Simulation summary

At the r2SCAN meta-GGA level, orthorhombic Cr$_{2}$Si (space group Pmmn) (without spin polarization) shows a cell volume per atom of 11.7 Å³ per atom.
At the r2SCAN+rVV10 level, trigonal LuVBi$_{2}$ (space group P$\bar{3}$m1) shows a maximum on-site magnetic moment of 1.42 Bohr magnetons, a μ$_{0M}$ of 0.02 T and a magnitude of the spin polarisation P at the Fermi energy of 5 %.
At the HSE06, on r2SCAN+rVV10's cells level, trigonal WO$_{3}$ (space group P31c) shows a HSE06 band gap change under 1% in-plane tensile strain of -171 meV.
At the r2SCAN meta-GGA level, tetragonal BaMnCu$_{2}$Ge (space group P4/nmm) shows a volumetric mass density of 6.42 g/cc, a decomposition energy (negative if stable) of 108 meV/atom, a cohesive energy E$_{c}$ of 3.60 eV per atom and an electronic DOS g(E$_{F}$) of 0.26 per eV per atom.
According to r2SCAN meta-GGA, orthorhombic Cu$_{2}$SiO$_{3}$ (space group P2$_{1}$2$_{1}$2$_{1}$) has a formation energy of -1.62 eV per atom.
According to r2SCAN meta-GGA, tetragonal ZnGeSb$_{2}$ (space group P$\bar{4}$m2) has a volumetric mass density of 5.56 g/cc, a decomposition energy (negative if stable) of 38 meV/atom, a cohesive energy E$_{c}$ of 2.65 eV per atom and an electronic DOS g(E$_{F}$) of 0.07 per eV per atom.
At the r2SCAN meta-GGA level, Sc3O4 (space group I4/mmm) shows a net magnetic moment μ of 0.00 μ_B/atom.
At the r2SCAN+rVV10 level, monoclinic MoTcBr$_{7}$ (space group P2$_{1}$/m) shows a cell volume per atom of 28.7 Å³ per atom.